{"formula": "WMoGe2As2", "sg": "Cm", "xc": "HSE06", "heat of formation [eV per atom]": -0.2}